Computed values

[HSE] MgNi2Te3 (space group #182), -0.8% biaxial strain in the (0001) plane: calculated E_gap = 0.00 eV
[DFT-LDA] C16H16N2S4 (space group #2), at 4 GPa: calculated E_gap = 1.41 eV